Computed values

Calculations on GaAs grown at 600 °C (anion share 0.52) with Be at a doping level of 10^18.45 cm⁻³ with VASP (PBEsol with hybrid band edges) yield a log10 of the holes per cm³ of 18.45, a log10 of the compensating charge per cm³ of 13.57 and a supersaturation of -0.402 eV.
Calculations on CuI grown at 200 °C (anion share 0.7) with Zn at a doping level of 10^16.5 cm⁻³ with VASP (PBEsol with hybrid band edges) yield a log10 of the holes per cm³ of 18.55 and an acceptor level of 0.150 eV.
Calculations on SnSe grown at 300 °C (anion share 1) with Na at a doping level of 10^16 cm⁻³ with our DFT code (r2SCAN) yield a log10 of the holes per cm³ of 19.36, a log10 of the solubility per cm³ of 19.93 and a supersaturation of -0.538 eV.
With VASP (PBEsol with hybrid band edges), we obtain for GaAs grown at 795 °C (anion share 0.6) with Zn at a doping level of 10^16.8 cm⁻³ a log10 of the holes per cm³ of 16.78, a log10 of the solubility per cm³ of 20.06 and a supersaturation of -1.36 eV.
With VASP (PBEsol with hybrid band edges), we obtain for BP, doped with 10^18.5 cm⁻³ Be, grown at 900 °C with anion share 0.25 and 10^−3 bar of hydrogen, annealed at 575 °C a log10 of the holes per cm³ of 18.23, a log10 of the compensating charge per cm³ of 13.54 and a supersaturation of -0.0173 eV.
With our DFT code (r2SCAN), we obtain for WSe2 grown at 1100 °C (anion share 0.75) with Nb at a doping level of 10^19.3 cm⁻³ a log10 of the holes per cm³ of 18.95 and a supersaturation of -1.00 eV.
With our DFT code (r2SCAN), we obtain for the 4H polytype of SiC containing 10^18.8 Al atoms/cm³ and 10^17.2 Sn atoms/cm³ as dopants after growth at 1950 °C in a 10^−1 bar hydrogen ambient with anion share 0.5 (remark: hydrogen from H2 or its compound with the anion, whichever gives it the lower chemical potential) a log10 of the holes per cm³ of 18.08, an acceptor level of 0.160 eV, a log10 of the compensating charge per cm³ of 13.65 and a supersaturation of 0.342 eV.
With VASP (PBEsol), we obtain for GaAs with 10% GaP, doped with 10^18.85 cm⁻³ Mg and 10^18.8 cm⁻³ Te, grown at 1000 °C with anion share 0.5 and 10^−1 bar of hydrogen, annealed at 475 °C a log10 of the holes per cm³ of 17.89 and a supersaturation of -0.167 eV.
With VASP (PBEsol with hybrid band edges), we obtain for GaSb grown at 700 °C (anion share 0.6) with Be at a doping level of 10^18.83 cm⁻³ a log10 of the holes per cm³ of 18.88, an acceptor level of 0.0101 eV, a log10 of the compensating charge per cm³ of 15.59 and a supersaturation of -0.464 eV.
With VASP (PBEsol with hybrid band edges), we obtain for GaSe doped with zinc (10^16 cm⁻³) and oxygen (10^16 cm⁻³) at a growth temperature of 575 °C and an anion share of 1 a log10 of the holes per cm³ of 15.23, an acceptor level of 0.239 eV, a log10 of the compensating charge per cm³ of 14.95 and a supersaturation of -0.176 eV.
With VASP (PBEsol with hybrid band edges), we obtain for WSe2 with 20% MoSe2, doped with 10^19.5 cm⁻³ Nb, grown at 1100 °C with anion share 0.75 and 10^−4 bar of hydrogen, annealed at 550 °C a log10 of the holes per cm³ of 18.62, an acceptor level of 0.141 eV and a supersaturation of -0.841 eV.
With HSE06 defect energies in mass action, we obtain for aluminum-doped 4H-SiC with a doping concentration of 10^18.4 cm⁻³, annealed at 1200 °C after growth at 1700 °C, an anion share of 1 and a hydrogen pressure of 10^−1 bar (remark: hydrogen from H2 or its compound with the anion, whichever gives it the lower chemical potential) a log10 of the holes per cm³ of 17.34, a log10 of the compensating charge per cm³ of 12.83 and a supersaturation of -0.918 eV.
Calculations on diamond (C), doped with 10^19 cm⁻³ B, grown at 1300 °C with VASP (PBEsol) yield a log10 of the holes per cm³ of 17.73, a log10 of the solubility per cm³ of 19.83 and a supersaturation of -0.492 eV.
With our DFT code (r2SCAN), we obtain for GaP with 35% GaAs, doped with 10^16 cm⁻³ Zn, grown at 1000 °C with anion share 0.45 a log10 of the holes per cm³ of 16.00, an acceptor level of 0.0358 eV and a supersaturation of -1.72 eV.
Calculations on Al-doped Ge with a doping level of 10^18 cm⁻³ and a growth temperature of 800 °C with VASP (PBEsol with hybrid band edges) yield a log10 of the holes per cm³ of 18.00, an acceptor level of 0.00694 eV and a supersaturation of -0.920 eV.
Calculations on ZnTe, doped with 10^19 cm⁻³ Li, grown at 1000 °C with anion share 1 with our DFT code (r2SCAN) yield a log10 of the holes per cm³ of 19.54, an acceptor level of 0.0447 eV, a log10 of the solubility per cm³ of 20.75 and a supersaturation of -0.669 eV.
Calculations on MoS2:Nb (50% WS2, [Nb] = 10^18 cm⁻³, growth temperature 1100 °C, anion share 0.1) with VASP (PBEsol) yield a log10 of the holes per cm³ of 17.59, an acceptor level of 0.104 eV, a log10 of the solubility per cm³ of 20.51 and a supersaturation of -1.11 eV.
Calculations on SiC (polytype 4H, dopant Al, dopant concentration 10^20.28/cm³, growth temp. 2200 °C, anion share 1) with HSE06 defect energies in mass action yield a log10 of the holes per cm³ of 19.34, a log10 of the solubility per cm³ of 20.30 and a supersaturation of -0.0199 eV.
Calculations on CuInS2 with 10^18 zinc dopant atoms per cubic centimetre, synthesized at 650 °C with the anion share set to 1 and the copper share to 1 with VASP (PBEsol) yield a log10 of the holes per cm³ of 20.41, an acceptor level of 0.0495 eV, a log10 of the solubility per cm³ of 20.91 and a supersaturation of -0.595 eV.
Calculations on BP, doped with 10^19.2 cm⁻³ Be, grown at 1100 °C with anion share 1 and 10^−2 bar of hydrogen, annealed at 925 °C with VASP (PBEsol with hybrid band edges) yield a log10 of the holes per cm³ of 19.10, an acceptor level of 0.0792 eV, a log10 of the solubility per cm³ of 18.29 and a supersaturation of 0.494 eV.
Calculations on MoS2 grown at 650 °C (anion share 0.75) with Nb at a doping level of 10^18.7 cm⁻³ with our DFT code (r2SCAN) yield a log10 of the holes per cm³ of 18.19, a log10 of the solubility per cm³ of 20.52 and a supersaturation of -0.778 eV.
With our DFT code (r2SCAN), we obtain for WS2 grown at 1100 °C (anion share 0.8) with Ta at a doping level of 10^20.7 cm⁻³ a log10 of the holes per cm³ of 20.70 and a supersaturation of -0.0937 eV.
Calculations on CuScO2, doped with 10^20.7 cm⁻³ Mg, grown at 1100 °C with anion share 0.5 and copper share 1 and 10^0 bar of hydrogen with VASP (PBEsol with hybrid band edges) (remark: hydrogen from H2 or its compound with the anion, whichever gives it the lower chemical potential) yield a log10 of the holes per cm³ of 19.45, a log10 of the solubility per cm³ of 20.64 and a supersaturation of 0.0304 eV.
Calculations on beryllium-doped GaAs containing 25 mol% AlAs, with a dopant concentration of 10^18.35 cm⁻³, after growth in 10^−1 bar of hydrogen at 850 °C and anion share 1 followed by annealing at 400 °C with VASP (PBEsol with hybrid band edges) yield a log10 of the holes per cm³ of 18.09, an acceptor level of 0.0324 eV, a log10 of the compensating charge per cm³ of 17.76 and a supersaturation of -0.586 eV.